DFT results

- CsEuS2 (space group R-3m, no. 166): r²SCAN+rVV10 d ln M/d ln V 0.13, bulk modulus of elasticity 39.6 GPa
- Ba7Ca5 (space group C2/m, no. 12): DFT-r2SCAN d ln M/d ln V 0.25, bulk modulus of elasticity 10.5 GPa
- VOSe (space group P3m1, no. 156): r²SCAN+rVV10 d ln M/d ln V 0.28, bulk modulus of elasticity 37.4 GPa
- NiPd2Cu6 (space group C2/m, no. 12): DFT-r2SCAN d ln M/d ln V 2.74, bulk modulus of elasticity 171 GPa
- MnRuIrAl (space group F-43m): DFT-r2SCAN d ln M/d ln V 0.74, bulk modulus of elasticity 230 GPa
- CuCrTiS4 (space group Ima2, no. 46): DFT-r2SCAN d ln M/d ln V 0.43, bulk modulus of elasticity 97.0 GPa
- Sr6MgAl2 (space group Immm, no. 71): DFT-r2SCAN d ln M/d ln V -0.38, bulk modulus of elasticity 19.3 GPa
- Sc3Ga4 (space group Immm): DFT-r2SCAN d ln M/d ln V -0.84, bulk modulus of elasticity 79.4 GPa